DFT results

ScPd<sub>2</sub>Ag intermetallic (P4/mmm)
functional: HISS
bulk modulus K: 135 GPa

LiO<sub>4</sub>Cl (I-42m)
functional: LDA
bulk modulus K: 37 GPa

Si (Ia-3), at 4 GPa
functional: r2SCAN
bulk modulus K: 110 GPa
experiment: Si (Si-III (bc8), Ia-3): bulk modulus = 117 GPa (pressure derivative fixed at 5, compression)

barium gallium telluride BaGa<sub>2</sub>Te<sub>4</sub> (P4/nbm)
functional: LDA
bulk modulus K: 28 GPa

lanthanum indium selenide LaInSe<sub>2</sub> (Pmn2<sub>1</sub>)
functional: HISS
bulk modulus K: 55 GPa

ZrAu intermetallic (P4/nmm)
functional: PBEsol
bulk modulus K: 144 GPa

ordered HgTe<sub>0.75</sub>Se<sub>0.25</sub> (Pm)
functional: rVV10
bulk modulus K: 23 GPa

BaAuCu intermetallic (P-6m2)
functional: HSE06
bulk modulus K: 43 GPa

In<sub>3</sub>AlN<sub>2</sub>SbP (Cm)
functional: r2SCAN
bulk modulus K: 83 GPa

Ti6MoWGe4 (C2/m)
functional: PET-OMat-S (machine-learned potential)
bulk modulus K: 143 GPa

Cd<sub>3</sub>BiClI<sub>2</sub> (Pm)
functional: MACE-MPA-0 (machine-learned potential)
remark: doubtful: it relaxed to a cell whose proportions differ from the given one's by over 8%
bulk modulus K: 13 GPa

silver magnesium bismuth oxide Ag<sub>3</sub>Mg<sub>2</sub>BiO<sub>6</sub> (C2/m)
functional: MACE-MPA-0 (machine-learned potential)
bulk modulus K: 86 GPa

copper platinum fluoride CuPtF<sub>6</sub> (R-3)
functional: SevenNet-0 (machine-learned potential)
bulk modulus K: 32 GPa

Hf<sub>3</sub>C<sub>2</sub>N (I4/mmm)
functional: PET-OMAD-S (machine-learned potential)
bulk modulus K: 242 GPa

LiNbPtHg (F-43m)
functional: PBEsol
bulk modulus K: 163 GPa

HfScNi4Si4 (Cmmm)
functional: PBEsol
bulk modulus K: 174 GPa